otherwise H-covered Si(001)-2×1, band of the Si-Cl stretch of Cl bonded to Si (one mode per cell) at the reacting site after the step SiH2Cl2(g) → SiH2Cl* + Cl* (at neighbouring atoms of two dimers in one row (bare Ge and bare Ge)), 2.4 nm² cell / GGA-PBEsol (remark: not checked against measurements; the product may have lower forms; rough, from few k-points) / infrared intensity (per cell, summed over both in-plane directions): 84 km/mol
(101)-oriented alpha-cristobalite SiO2 with 4.9 Q3 Si-OH surface sites per nm², band of the rock of CH3 bonded to N (mixed with the antisymmetric deformation of CH3 bonded to N; the highest in wavenumber of 5 such; one mode per cell) at the reacting site after the step O-H* + SiMe2(NMe2)2 → O-SiMe(NMe2)2* + CH4, in-plane cell area of 1.6 nm² / GGA-PBEsol (remark: not checked against measurements; the product may have lower forms) / infrared intensity (per cell, field normal to the surface): 3.7 km/mol